With r2SCAN+rVV10, we obtain for Mo (110) [Im-3m]/CdS (10-10) [P63mc] a shortest distance across of 2.42 Å and an interface dipole of 0.123 eV.
With r2SCAN+rVV10, we obtain for GeO2 (101) [P42/mnm]/BiVO4 (11-1) [C2/c] a work of separation of 0.519 J/m², a shortest distance across of 1.87 Å and an interface dipole of 1.49 eV.
Calculations on the SrCO3 (100) [Pnma]/Ge2ON2 (110) [Cmc21] interface, coincidence cell 2 with r2SCAN+rVV10 with HSE06 band edges yield a valence offset (film less substrate) of -0.355 eV and a conduction offset (film less substrate) of 1.59 eV.
Calculations on Im-3m Na(110) on Pm-3m RuAl(110), fit 2 with r2SCAN+rVV10 yield a work of separation of 1.45 J/m², a shortest distance across of 2.80 Å and a contact potential of -1.92 eV.